Simulation summary

- Li3V6O16 (Pm): r²SCAN (remark: the magnetic order is undecided) magnetic moment 0.0 μ_B/atom
- MgZnGe (Pnma): r²SCAN+rVV10 magnetic moment 0.0 μ_B/atom
- AuMgGd (P$\bar{6}$2m, #189): r²SCAN (remark: the magnetic order is undecided) magnetic moment 2.6 μ_B/atom
- Pt$_{2}$Na$_{2}$As (C2/c, #15): r²SCAN magnetic moment 0.0 μ_B/atom
- Nb$_{3}$InO$_{9}$ (C2/c, #15): r²SCAN+rVV10 magnetic moment 0.0 μ_B/atom
- CaBa$_{4}$LiSi$_{8}$B$_{4}$O$_{28}$ (Fmm2, #42): GGA-PBEsol (remark: the magnetic order is undecided) magnetic moment 0.0 μ_B/atom
- ErSeI (Pmmn, #59): r²SCAN+D4 (remark: 4f moments left out) magnetic moment 0.0 μ_B/atom
- VZrSi (I4/mmm, #139): r²SCAN magnetic moment 0.0 μ_B/atom
- Ca5Ga6O14 (Cmc21): HSE magnetic moment 0.0 μ_B/atom
- CdCs$_{2}$S$_{2}$ (Ibam, #72): r²SCAN+rVV10 magnetic moment 0.0 μ_B/atom
- V$_{6}$Sr$_{8}$O$_{19}$ (Pmmm, #47): r²SCAN (remark: the magnetic order is undecided) magnetic moment 0.0 μ_B/atom
- CsCd(NO3)Br2 (P63/mmc): r²SCAN+rVV10 magnetic moment 0.0 μ_B/atom